SnPbO<sub>2</sub>, two-dimensional (2D) nanosheet, both in-plane lattice constants changed by +1% by PET-MAD-S 1.6 (machine-learned potential) => softest optical mode frequency at q = 0 (negative if unstable) 95.36 cm⁻¹